Relaxed structures from a DFT study of these cases:
- cleavage on the (100) plane of CuZn (Pm-3m)
- the (100) surface of CuZn (Pm-3m); cut between atomic planes 1.46 Å apart, with Zn outermost on one side and Cu on the other

They can include metastable forms, forms that only their symmetry keeps from distorting, and reference structures, such as a clean host or a free molecule. Many lattices were held, and may come from another functional. Learned potentials proposed many of the starting structures, and made any amorphous part.

The crystal (CuZn), relaxed in r2SCAN with the lattice free:
{"group": "Pm-3m", "cell": {"a": 2.919}, "sites": [["Cu", "1a", 0, 0, 0], ["Zn", "1b", 0.5, 0.5, 0.5]]}

A slab (6 Cu and 6 Zn atoms), relaxed in r2SCAN with the first 4 atoms held:
12
Lattice="2.9192 0 0 0 2.9192 0 0 0 28.6" pbc="T T F"
Cu 0 0 12.088
Zn 1.46 1.46 13.548
Cu 0 0 15.008
Zn 1.46 1.46 16.467
Cu 0 0.004 6.348
Zn 1.46 1.464 7.685
Cu 0.001 0.003 9.197
Zn 1.46 1.461 10.628
Cu 0.002 0 17.923
Zn 1.464 1.459 19.386
Cu 0.011 2.919 20.89
Zn 1.475 1.457 22.259

The crystal (CuZn), relaxed in PBEsol with the lattice free:
{"group": "Pm-3m", "cell": {"a": 2.909}, "sites": [["Cu", "1a", 0, 0, 0], ["Zn", "1b", 0.5, 0.5, 0.5]]}

The crystal (CuZn), relaxed in RPBE with the lattice free:
{"group": "Pm-3m", "cell": {"a": 3.002}, "sites": [["Cu", "1a", 0, 0, 0], ["Zn", "1b", 0.5, 0.5, 0.5]]}

A slab (24 Cu and 24 Zn atoms), relaxed in r2SCAN with the first 16 atoms held:
48
Lattice="5.8383 0 0 0 5.8383 0 0 0 28.6" pbc="T T F"
Cu 0 0 12.088
Cu 2.919 0 12.088
Cu 0 2.919 12.088
Cu 2.919 2.919 12.088
Zn 1.46 1.46 13.548
Zn 4.379 1.46 13.548
Zn 1.46 4.379 13.548
Zn 4.379 4.379 13.548
Cu 0 0 15.008
Cu 2.919 0 15.008
Cu 0 2.919 15.008
Cu 2.919 2.919 15.008
Zn 1.46 1.46 16.467
Zn 4.379 1.46 16.467
Zn 1.46 4.379 16.467
Zn 4.379 4.379 16.467
Cu 0 0 6.34
Cu 2.919 0 6.34
Cu 0 2.919 6.34
Cu 2.919 2.919 6.34
Zn 1.46 1.46 7.672
Zn 4.379 1.46 7.672
Zn 1.46 4.379 7.672
Zn 4.379 4.379 7.672
Cu 0 0 9.187
Cu 2.919 0 9.187
Cu 0 2.919 9.187
Cu 2.919 2.919 9.187
Zn 1.46 1.46 10.622
Zn 4.379 1.46 10.622
Zn 1.46 4.379 10.622
Zn 4.379 4.379 10.622
Cu 0 0 17.937
Cu 2.919 0 17.937
Cu 0 2.919 17.937
Cu 2.919 2.919 17.937
Zn 1.46 1.46 19.406
Zn 4.379 1.46 19.406
Zn 1.46 4.379 19.406
Zn 4.379 4.379 19.406
Cu 0 0 20.914
Cu 2.919 0 20.914
Cu 0 2.919 20.914
Cu 2.919 2.919 20.914
Zn 1.46 1.46 22.299
Zn 4.379 1.46 22.299
Zn 1.46 4.379 22.299
Zn 4.379 4.379 22.299

A slab (24 Cu and 24 Zn atoms), relaxed in r2SCAN with the first 16 atoms held:
48
Lattice="5.8383 0 0 0 5.8383 0 0 0 28.6" pbc="T T F"
Cu 0 0 12.088
Cu 2.919 0 12.088
Cu 0 2.919 12.088
Cu 2.919 2.919 12.088
Zn 1.46 1.46 13.548
Zn 4.379 1.46 13.548
Zn 1.46 4.379 13.548
Zn 4.379 4.379 13.548
Cu 0 0 15.008
Cu 2.919 0 15.008
Cu 0 2.919 15.008
Cu 2.919 2.919 15.008
Zn 1.46 1.46 16.467
Zn 4.379 1.46 16.467
Zn 1.46 4.379 16.467
Zn 4.379 4.379 16.467
Cu 0.099 0.105 6.322
Cu 2.827 0.097 6.329
Cu 0.072 2.814 6.322
Cu 2.854 2.822 6.33
Zn 4.388 4.391 7.492
Zn 1.456 4.367 7.634
Zn 4.383 1.446 7.675
Zn 1.462 1.472 7.817
Cu 2.975 2.977 9.17
Cu 5.786 2.973 9.176
Cu 2.959 5.781 9.172
Cu 5.802 5.784 9.177
Zn 1.463 1.463 10.584
Zn 4.377 1.456 10.613
Zn 1.462 4.374 10.619
Zn 4.379 4.383 10.67
Cu 2.9 0.008 17.94
Cu 2.937 2.91 17.939
Cu 5.819 2.929 17.944
Cu 0.018 5.828 17.944
Zn 4.391 1.429 19.412
Zn 1.445 1.49 19.412
Zn 1.479 4.347 19.415
Zn 4.357 4.408 19.415
Cu 2.866 0.027 20.928
Cu 2.971 2.89 20.93
Cu 5.784 2.946 20.922
Cu 0.05 5.81 20.919
Zn 4.409 1.402 22.305
Zn 1.426 1.513 22.303
Zn 1.485 4.323 22.303
Zn 4.349 4.433 22.303
